Sc16ZnGa7Al8 [Fm-3m] by r²SCAN → calculated band gap 0.00 eV
RuTi2O6 [Pmn21] by r²SCAN → volume 10.4 Å³ per atom
antiperovskite Co3MgC [Pm-3m], double counting: fixed, bands: pbesol, kelvin: 600 by PBEsol+DMFT at 600 K with a fixed double counting → magnetic ions' share of the states at the poorer edge of the gap by DMFT, taken as 0 if there is no gap or a wide band sets it 0.00 %
MnYSiO5 [C2/c] by HSE → calculated least direct gap 3.73 eV, calculated band gap with spin-orbit coupling 3.52 eV
Ga2ZnSiS6 [P-4] by r2SCAN+rVV10 → density 3.39 g/cm³, energy above competing phases 11 meV/atom, cohesive energy 3.94 eV/atom
V3Fe2ZnO11 [P-1] by r2SCAN+U → density 4.03 g/cm³, energy above competing phases 18 meV/atom
CoMnLuSi2 [P4/nmm] by r²SCAN (remark: the magnetic order is undecided) → largest atomic moment 2.29 μB, magnetisation 0.34 T, size of the spin polarisation at Fermi level 5 %, lead of parallel spins over the best other order 1 meV per magnetic atom
Zr3Ti2Mn3 [C2] by r²SCAN → magnetic moment 0.31 μB per atom